Calculated properties

Calculations on barium hexafluorostannate (R-3) with r²SCAN yield an electron DOS mass m_de of 0.65 m₀, an effective density of states for electrons at T = 300 K of 1.3e+19 per cm³, a splitting between the lowest and second-lowest conduction bands of 4.19 eV, a hole effective mass m_p* of 16 m₀, a density-of-states mass m_d* for holes of 29 m₀ and a valence band effective density of states N_v at 300 K of 3.8e+21 per cm³. Calculations on Au2BaTe2 (Pnma) with r2SCAN+rVV10 yield an electron DOS mass m_de of 0.22 m₀, an effective density of states for electrons at T = 300 K of 2.6e+18 per cm³, a splitting between the lowest and second-lowest conduction bands of 0.09 eV, a hole effective mass m_p* of 0.52 m₀, a density-of-states mass m_d* for holes of 0.91 m₀ and a valence band effective density of states N_v at 300 K of 2.2e+19 per cm³. Calculations on Ni2CrO5B (Pbam) with r2SCAN+U yield an electron DOS mass m_de of 5.8 m₀, an effective density of states for electrons at T = 300 K of 3.5e+20 per cm³, an energy offset of the next same-spin conduction band of 0.01 eV, a hole effective mass m_p* of 3.1 m₀, a density-of-states mass m_d* for holes of 3.1 m₀ and a valence band effective density of states N_v at 300 K of 1.4e+20 per cm³. Calculations on NpCs2Br2Cl4 (I4/mmm) with r2SCAN+rVV10 yield an electron DOS mass m_de of 7.4 m₀, an effective density of states for electrons at T = 300 K of 5.1e+20 per cm³, an energy offset of the next same-spin conduction band of 0.00 eV, an energy separation to the opposite-spin conduction band minimum of 0.54 eV, a hole effective mass m_p* of 9.0 m₀ and a density-of-states mass m_d* for holes of 8.1 m₀. With r²SCAN, we obtain for B8O (P21/m) an electron DOS mass m_de of 3.4 m₀, an effective density of states for electrons at T = 300 K of 1.6e+20 per cm³, a splitting between the lowest and second-lowest conduction bands of 0.00 eV, a hole effective mass m_p* of 0.86 m₀, a density-of-states mass m_d* for holes of 2.6 m₀ and a valence band effective density of states N_v at 300 K of 1e+20 per cm³. Calculations on LaNbO6Te (P-1) with r²SCAN yield an electron DOS mass m_de of 8.7 m₀, an effective density of states for electrons at T = 300 K of 6.4e+20 per cm³, a splitting between the lowest and second-lowest conduction bands of 0.01 eV, a hole effective mass m_p* of 5.2 m₀, a density-of-states mass m_d* for holes of 8.8 m₀ and a valence band effective density of states N_v at 300 K of 6.6e+20 per cm³. With r2SCAN+rVV10, we obtain for TlCs5Cl6 (C2/m) an electron DOS mass m_de of 2.2 m₀, an effective density of states for electrons at T = 300 K of 8.3e+19 per cm³, a splitting between the lowest and second-lowest conduction bands of 0.08 eV, a hole effective mass m_p* of 7.9 m₀, a density-of-states mass m_d* for holes of 12 m₀ and a valence band effective density of states N_v at 300 K of 1e+21 per cm³. With r2SCAN+rVV10, we obtain for Cs2AgAmBr6 (Fm-3m) an electron DOS mass m_de of 4.5 m₀, an effective density of states for electrons at T = 300 K of 2.4e+20 per cm³, an energy offset of the next same-spin conduction band of 0.02 eV, a hole effective mass m_p* of 1.9 m₀, a density-of-states mass m_d* for holes of 2.9 m₀ and a valence band effective density of states N_v at 300 K of 1.2e+20 per cm³. Calculations on GaBa4ON3 (Pbca) with r²SCAN yield an electron DOS mass m_de of 0.85 m₀, an effective density of states for electrons at T = 300 K of 2e+19 per cm³, a splitting between the lowest and second-lowest conduction bands of 0.00 eV, a hole effective mass m_p* of 1.4 m₀, a density-of-states mass m_d* for holes of 3.4 m₀ and a valence band effective density of states N_v at 300 K of 1.6e+20 per cm³. Calculations on PuHgKS3 (Cmcm) with r2SCAN+rVV10 yield an electron DOS mass m_de of 5.4 m₀, an effective density of states for electrons at T = 300 K of 3.2e+20 per cm³, an energy offset of the next same-spin conduction band of 0.07 eV, an energy separation to the opposite-spin conduction band minimum of 0.17 eV, a hole effective mass m_p* of 4.5 m₀ and a density-of-states mass m_d* for holes of 2.7 m₀. With r²SCAN, we obtain for Ba2IrTaO6 (Fm-3m) an electron DOS mass m_de of 4.1 m₀, an effective density of states for electrons at T = 300 K of 2.1e+20 per cm³, a splitting between the lowest and second-lowest conduction bands of 0.00 eV, a hole effective mass m_p* of 2.0 m₀, a density-of-states mass m_d* for holes of 11 m₀ and a valence band effective density of states N_v at 300 K of 9.3e+20 per cm³. Calculations on BaHI3O9 (P21/c) with r²SCAN yield an electron DOS mass m_de of 2.6 m₀, an effective density of states for electrons at T = 300 K of 1.1e+20 per cm³, a splitting between the lowest and second-lowest conduction bands of 0.03 eV, a hole effective mass m_p* of 4.9 m₀, a density-of-states mass m_d* for holes of 5.7 m₀ and a valence band effective density of states N_v at 300 K of 3.4e+20 per cm³.